DFT (r2SCAN) run on Co3Ni2BeGe3 [P3m1] finished: bulk modulus K = 164 GPa
DFT (r2SCAN) run on ErCo3Si2 [P63/mmc], (10-11) surface, no spin finished: E_surf = 2.44 J m⁻²
DFT (r2SCAN) run on Rb4Nb9O16 [Cm] finished: density ρ = 5.78 g cm⁻³, E_compound − E_competing phases = 45 meV atom⁻¹, cohesive energy Ec = 6.13 eV/atom, D(EF) = 0.14 per eV per atom
DFT (r2SCAN) run on MoPt3 [#12], elements: metals finished: minimum anti-site pair energy = 0.14 eV
DFT (r2SCAN) run on YNi2 [P6/mmm], (11-22) surface finished: workfunction = 3.69 eV
r²SCAN+rVV10 run on CsZr6BCl14 [#64] finished: formation energy = -2.17 eV/atom
r²SCAN+rVV10 run on RbScTe2 [#166], (10-17)-oriented surface finished: E_surf = 0.41 J m⁻²
DFT (r2SCAN) run on YSeS [#14] finished: density ρ = 5.11 g cm⁻³, cohesive energy Ec = 5.10 eV/atom, D(EF) = 0.052 per eV per atom
HSEsol run on MgAl2SiC3 [#14] finished: magnetic moment per atom = 0.00 Bohr magnetons per atom
hybrid DFT (HSE06) run on Rb2BaHfO4 [#13] finished: calculated direct band gap = 4.57 eV
DFT (r2SCAN) run on Fe3Ga2 [#139] finished: average volume per atom = 12.7 Å³/atom
hybrid DFT (HSE06) run on Mg3Sc4O6N2 [#139] finished: calculated direct band gap = 2.60 eV